Compound; System; Functional; Result
the transition state of the gas-phase reaction MoH2Cp2 + HOSiH2OSiH2OH → MoH(OSiH2OSiH2OH)Cp2 + H2; "singlet path; path: direct proton transfer from the second OH; second reactant: a molecular model of a pair of neighbouring silanols; surface modeled: silica"; ωB97X-D3(BJ); "magnitude of ν_imag 599 cm^-1; bond length d_Mo–O of the additional bond between the two reacting species 2.86 Å; Mayer bond order of the extra molybdenum–oxygen bond connecting the two reactant fragments 0.19; bond length d_Mo–H of the additional bond between the two reacting species 2.37 Å; Mayer bond order of the extra molybdenum–hydrogen bond connecting the two reactant fragments 0.17; Σq_Hirshfeld (atoms of reactant 1) 0.63 e"
the transition state of the gas-phase abstraction RhH(PF3)4 + Cl → Rh(PF3)4 + HCl; doublet path; ωB97X-D3(BJ); "magnitude of ν_imag 688 cm^-1; bond length d_Rh–Cl of the additional bond between the two reacting species 2.86 Å; Mayer bond order of the extra rhodium–chlorine bond connecting the two reactant fragments 0.41; Σq_Hirshfeld (atoms of reactant 1) 0.26 e; total spin population on the atoms of the first reactant 0.67"
the transition state of the gas-phase abstraction Ru(MeCp)2 + H → Ru(cyclo[C(CH2)CHCHCHCH])(MeCp) + H2; doublet path; ωB97X-D3(BJ); "magnitude of ν_imag 1433 cm^-1; Σq_Hirshfeld (atoms of reactant 1) 0.02 e; total spin population on the atoms of the first reactant 0.59"
gas-phase TS for protolytic formation of SiClI3 from SiCl2I2 and HI with release of HCl; singlet path; ωB97X-D3(BJ); "magnitude of ν_imag 386 cm^-1; Σq_Hirshfeld (atoms of reactant 1) 0.04 e"
transition state of the gas-phase ligand exchange Ru(C2H5)Cp(CO)2 + GeH4 → RuHCp(CO)2 + GeH3CH2CH3; singlet path; ωB97X-D3(BJ); "magnitude of ν_imag 191 cm^-1; bond length d_Ru–Ge of the additional bond between the two reacting species 2.56 Å; Mayer bond order of the extra ruthenium–germanium bond connecting the two reactant fragments 0.49; Σq_Hirshfeld (atoms of reactant 1) 0.01 e"
gas-phase TS for protolytic formation of SiH2INHN(CH3)2 from SiH2I2 and (CH3)2NNH2 with release of HI; singlet path; ωB97X-D3(BJ); "magnitude of ν_imag 676 cm^-1; Σq_Hirshfeld (atoms of reactant 1) -0.17 e"
transition state of the gas-phase protolysis NbH3Cp2 + HI → NbH3CpI + CpH; singlet path, step 2 of 2; ωB97X-D3(BJ); "magnitude of ν_imag 196 cm^-1; Σq_Hirshfeld (atoms of reactant 1) 0.51 e"
activated complex through which WH(O)2Cl and AlH3 exchange ligands in the gas phase to form WH2(O)2 and AlH2Cl; singlet path, step 1 of 2; ωB97X-D3(BJ); "magnitude of ν_imag 481 cm^-1; bond length d_W–Al of the additional bond between the two reacting species 2.84 Å; Mayer bond order of the extra tungsten–aluminum bond connecting the two reactant fragments 0.16; bond length d_O–Al of the additional bond between the two reacting species 1.82 Å; Mayer bond order of the extra oxygen–aluminum bond connecting the two reactant fragments 0.79; Σq_Hirshfeld (atoms of reactant 1) -0.16 e"
transition state of the gas-phase protolysis Nb((CH3)3CN)(N(CH3)2)3 + (CH3)3CNH2 → Nb((CH3)3CNH)((CH3)3CN)(N(CH3)2)2 + HN(CH3)2; singlet path; ωB97X-D3(BJ); "magnitude of ν_imag 1300 cm^-1; Σq_Hirshfeld (atoms of reactant 1) 0.04 e"
the transition state of the gas-phase abstraction Cu(acac)2 + Cl → Cu(CH3C(O)CHC(CH2)O)(acac) + HCl; "triplet path; acac: acetylacetonate"; ωB97X-D3(BJ); "magnitude of ν_imag 1062 cm^-1; bond length d_C–Cl of the additional bond between the two reacting species 2.83 Å; Mayer bond order of the extra carbon–chlorine bond connecting the two reactant fragments 0.13; Σq_Hirshfeld (atoms of reactant 1) 0.19 e; total spin population on the atoms of the first reactant 1.57"
the transition state of the gas-phase protolysis GaClF2 + HCl → GaCl2F + HF; singlet path; ωB97X-D3(BJ); "magnitude of ν_imag 513 cm^-1; Σq_Hirshfeld (atoms of reactant 1) -0.11 e"
the transition state of the gas-phase ligand exchange InHF2 + SiH4 → InH2F + SiH3F; singlet path; ωB97X-D3(BJ); "magnitude of ν_imag 255 cm^-1; bond length d_In–Si of the additional bond between the two reacting species 2.98 Å; Mayer bond order of the extra indium–silicon bond connecting the two reactant fragments 0.19; Σq_Hirshfeld (atoms of reactant 1) 0.01 e"